Computed values

According to DFT (PBEsol), Mg7ZnSeTe7 (space group #25) has a K0 of 39 GPa.
At the N12-SX level, CsAlSe2 (space group #40) shows an average electron effective mass of 0.33 mₑ.
At the r2SCAN meta-GGA level, the (100) surface of BaIr2In5 (space group Immm) (10.9 Å film) shows a density of states within about 0.2 eV of the Fermi energy of 0.526 states/eV per atom.
According to r2SCAN+SOC, a Mg dopant on a Ca site in CaRu2P2 (space group #139) (1 out of 5) has a substitution energy E_sub of 1.6 eV.
According to DFT-LDA, a neutral Ca vacancy in PbFCl-type CaHCl (relative to the pure elements, supercell of 48 atoms) (remark: doubtful: it includes the strain energy of another functional's geometry) has a defect formation enthalpy ΔHf of 7.8 eV.
According to HSE06 hybrid DFT, BaSrTe2 (space group #166) has a calculated electronic band gap of 2.4 eV.
At the rVV10 level, a 2D slab of SbSeCl (space group #11) (1L) shows a CBM depth below vacuum of 5.0 eV.
According to DFT (PBEsol), a (100)-oriented surface of Ti2Se (space group #12) (20.6-Å-thick slab) has a surface energy of 1.1 J m-2.